Calculated properties

r2SCAN gives GdAgCuI5 (P21) a calculated least direct gap of 1.62 eV.
r2SCAN+rVV10 predicts that CuGa (Pm$\bar{3}$m, #221) has a net moment of 0.0 μB per atom.
PBE gives K$_{2}$CuSb (Cmcm, #63) a volume of 33 Å³ per atom.
PBE gives EuMg$_{2}$Pd (Cmcm, #63) a net moment of 0.0 μB per atom.
r2SCAN gives V2Ni3Si (P63/mmc) a calculated band gap of 0.0 eV.
r2SCAN predicts that Mg$_{2}$Ir$_{5}$Pt$_{5}$Zn$_{8}$ (P4/mmm, #123) has a density of 14.87 g/cm³, a cohesive energy of 4.43 eV/atom and a states at Fermi level of 0.28 per eV per atom.
r2SCAN gives Ba$_{3}$Ti$_{3}$O$_{6}$(BO$_{3}$)$_{2}$ (P$\bar{6}$2m, #189) an energy of formation of -3.2 eV per atom.
an optimally tuned hybrid (PBE-based, with a spin-orbit correction) gives NaBaAs (P$\bar{6}$2m, #189) a calculated excess of the least direct gap over the band gap, by the optimally tuned hybrid of 0.00 eV.